formula & system & method & remark & I$_{IR}$ per cell (in-plane, x + y) [km/mol] \\
\hline
amorphous SiO2 with 4.1 OH per nm² & band of the Si-C stretch of CH2 bonded to C and Si (mixed with the skeletal bend at Si bonded to C, two Cl and O; symmetric Si-O stretch of O bonded to two Si; one mode per cell) at the reacting site after the step O-H* + Si(nPr)Cl3 → O-Si(nPr)Cl2* + HCl, 1.5 nm² cell & PBEsol & not checked against measurements; one small patch, and a learned potential made the glass; the product may have lower forms; rough, from few k-points & 8.6 \\